DFT results

With OFR2, we obtain for magnesium metavanadate in C2/c a calculated lowest direct band-gap energy E_dir of 3.047 eV.

With HSEsol, we obtain for the (101̄0) surface plane of BaCu₂Al intermetallic in P6₃/mmc (t_film = 3.7 Å) (remark: doubtful: it includes the strain energy of another functional's geometry) a surface energy of 1.1 J m-2.